LAK + Boltzmann transport with a constant mean free path run on ordered Mg0.75Hg0.25 (space group P6_3/mmc, No. 194), r2SCAN-relaxed structure (remark: not checked against measurements) finished: transverse orbital magnetoresistance Δρ/ρ (averaged over three axes, with field times mean free path at 100 T nm) = 1.7 %, transverse orbital magnetoresistance Δρ/ρ (averaged over three axes, with field times mean free path at 1000 T nm) = 55 %, longitudinal orbital magnetoresistance Δρ/ρ (averaged over three axes, with field times mean free path at 100 T nm) = 0.54 %, longitudinal orbital magnetoresistance Δρ/ρ (averaged over three axes, with field times mean free path at 1000 T nm) = 11 %
ωB97X-D3(BJ) run on the transition state of the gas-phase reaction Hf(N(CH3)2)4 + cyclo[CH2SiH2CH2SiH2] → Hf(CH2SiH2CH2SiH2N(CH3)2)(N(CH3)2)3, singlet path; second reactant: a molecular model of a carbosilane ring of two Si; surface modeled: a low-k organosilicate (remark: another of the model's groups binds in the highest saddle, which may lie too low) finished: Hf-N distance (breaking bond) = 2.31 Å, Hf-N Mayer bond order (breaking bond) = 0.40, Si-C distance (breaking bond) = 2.14 Å, Si-C Mayer bond order (breaking bond) = 0.66, Hf-C distance (forming bond) = 2.57 Å, Hf-C Mayer bond order (forming bond) = 0.35
r²SCAN on HSE06 geometries run on 4H-silicon carbide, H–Cl defect pair (H_i–Cl_C), 4H polytype, charge -1, spin 1/2, on the hexagonal site of C, about C1 symmetry, nucleus: Si with 4 C at 1.88 to 1.89 Å, 2.65 Å from the atom with the most spin (remark: the isotropic part lacks core polarization) finished: isotropic ²⁹Si hyperfine coupling a = -28.4 MHz, axial ²⁹Si hyperfine coupling b (A∥ = a + 2b) = -1.07 MHz
HSE06 (partly with r²SCAN force constants) + T-matrix and Boltzmann transport run on indium gallium zinc oxide (space group R3m, No. 160), vacant Ga lattice site, ordered host, 1×10²⁰ defects per cm³ in charge state -3, at 300 K, within the RTA, excluding free-carrier scattering (remark: the same calculation in r2SCAN missed its lab check on dopants that give free carriers; the defect's scattering is probably a little low; the real, disordered material conducts heat much less well; a lower structure may have been missed; this charge state may not be the stable one) finished: phonon frequency (below which 50% of the heat is carried) = 1.3 THz, phonon mean free path (below which 50% of the heat is carried) = 250 nm
ωB97M-V//r²SCAN+rVV10 run on non-crystalline Ta2O5 with 4.7 surface OH groups per square nanometer, reaction O-H* + Ru(EtCp)2 → O-Ru(EtCp)* + EtCpH (Ru(EtCp)2 = bis(ethylcyclopentadienyl)ruthenium) at a full inhibitor layer of butylphosphonic acid (bound by BuPO3H2 + OH* → PC4H10O3* + H2O; 4.7 per nm²), less one molecule per cell,, 1.27 nm² supercell (remark: not checked against measurements; from a constrained structure, not a true saddle; one patch of a glass that a learned potential made; the reference layer relaxed to a lower form; the slab has a lower form) finished: transition-state energy (relative to the separated reactants) = 2.08 eV, activation barrier (from the adsorbed state) = 2.96 eV, shift of the transition-state energy by the inhibitor (inhibited less uninhibited surface, each at its best site) = 1.84 eV
HSE06-D3(BJ)//r²SCAN+rVV10 run on Si(111), with one H on each top Si atom, etch step (*Si)3Si• + SF4(g) → (*Si)3SiF + SF3(g) (the dangling bond taking F from SF4), 1.15 nm² cell (remark: not checked against measurements) finished: adsorption energy before reaction (negative if bound) = -0.42 eV
ωB97M-V//ωB97X-D3(BJ) run on gas-phase reaction Hf(CH3O)(MeCp)2(CH3) + SiH3OH → Hf(OSiH3)(CH3O)(MeCp)(CH3) + MeCpH, second reactant: a molecular model of a lone silanol, in its smallest model; surface modeled: silica; MeCpH: 1-methylcyclopentadiene (remark: not checked against measurements) finished: reaction enthalpy at 298 K = -19.8 kJ/mol, Gibbs energy of reaction at 100 °C and 1 bar = -36.1 kJ/mol, Gibbs energy of reaction at 200 °C and 1 bar = -39.3 kJ/mol, Gibbs energy of reaction at 300 °C and 1 bar = -42.2 kJ/mol, Gibbs energy of reaction at 400 °C and 1 bar = -44.9 kJ/mol
DD-PBE0 run on N on O's site in amorphous In-Ga-Zn oxide (In:Ga:Zn = 3:2:1), at an O site originally bonded to Ga at 1.91 Å, In at 2.17 Å, In at 2.21 Å, Zn at 2.24 Å (remark: a learned potential made the glass; not checked against measurements, and a related check on crystals missed; a single hole may be bound too weakly; one site in one model) finished: effective correlation energy U = 0.16 eV
r²SCAN+rVV10 run on a-Si3N4 with an areal density of 4.3 per nm² for NH2 and 4.3 per nm² for NH, reaction [CH3O3S]* + MoO2Cl2 → Cl* + [CH3O3S]MoO2Cl at a full inhibitor layer of methanesulfonic acid (bound by MeSO3H + NH2* → CH3SO3* + NH3; 3.4 per nm²), less one molecule per cell,, 1.16 nm² supercell (remark: one patch of a glass that a learned potential made; the slab has a lower form) finished: Bader charge of the reacting Si atom at the transition state = 3.10 e, Bader charge of the reacting O atom at the transition state = -1.44 e, Bader charge of the reacting Mo atom at the transition state = 2.50 e, Bader charge of the reacting Cl atom at the transition state = -0.69 e
ωB97M-V//ωB97X-D3(BJ) run on gas-phase dissociative electron attachment e⁻ + ZrCl2(NEtMe) → ZrCl(NEtMe) + Cl⁻ (remark: not checked against measurements; a ground state's spin is unsure) finished: thermochemical threshold energy at 0 K = 1.87 eV
r²SCAN+rVV10 run on Ge(100)-2×1:H, with a single H on every dimer atom, (dimethylamino)trimethylsilane adsorbed, 1.28 nm² supercell finished: change in the cell's dipole moment on adsorption (positive if its positive end points outward) = 0.16 e Å, zero-point correction to the adsorption energy = 0.01 eV, harmonic entropy of adsorption (250 °C, 1 bar) = -167 J/(mol K)
HSE06 ΔSCF on r²SCAN+rVV10 geometries run on a-SiO2 with CH3 bonded to surface Si at 4.1 groups/nm², C atom (in a molecule with no bond to the surface; bonded to 3 C and Hf; one of 2 alike) of intact adsorbed Hf(MeCp)2Me(OMe), adsorption density 0.69 nm⁻² (remark: its lab check passed, but had no case like this; one small patch, and a learned potential made the glass) finished: core-level C 1s binding energy (from the vacuum level of the adsorbate-free surface, calibrated to one measured line) = 289.21 eV